alpha-Al2O3 (space group R-3c), Ge on Al's site next to La on Al's site, charge 0, spin 1/2, about C1 symmetry, nucleus: O with 3 Al at 1.84 to 1.96 Å and 1 Ge at 1.94 Å, 1.94 Å from the atom with the most spin / HSE06 (remark: this charge is never the stable one) / isotropic ¹⁷O hyperfine coupling a -141 MHz / axial ¹⁷O hyperfine coupling b (A∥ = a + 2b) -23.3 MHz / quadrupole coupling eQVzz/h of ¹⁷O 2.48 MHz / field-gradient asymmetry η 0.81 / net spin on the atom (in its Voronoi cell) 0.138 electrons / net s spin on the atom (in its PAW sphere) 0.016 electrons